Computed values

When Ti3Pt2PdZn2Al in Amm2, orthorhombic is calculated with SevenNet-l3i5 (machine-learned potential), the formation energy per atom is -0.8 eV per atom.

When intermetallic Ni3Pd3In2Sn4 in Imm2, orthorhombic is calculated with r2SCAN, the formation energy per atom is -0.3 eV per atom.